DFT results

formula, symmetry, case, theory, result
ordered In0.125Al0.875N, Cm, "arsenic dopant on an aluminum site (AsAl), ordered compound, not a random alloy, Wyckoff site 2a, 4 × N at d_avg = 1.91 Å", r2SCAN, "nearest-neighbour As–N distance, charge state 0 1.94 Å; off-center displacement of As (charge state 0) 0.11 Å; nearest-neighbour As–N distance, charge state -1 1.99 Å; off-center displacement of As (charge state -1) 0.43 Å; nearest-neighbour As–N distance, charge state -2 2.01 Å; off-center displacement of As (charge state -2) 0.56 Å"
ordered Sc0.125Al0.875N, Cm, "arsenic dopant on a scandium site (AsSc), alloy with an ordered atomic arrangement", HSE06, "nearest-neighbour As–N distance, charge state 0 1.90 Å; off-center displacement of As (charge state 0) 0.04 Å; nearest-neighbour As–N distance, charge state -2 1.96 Å; off-center displacement of As (charge state -2) 0.55 Å"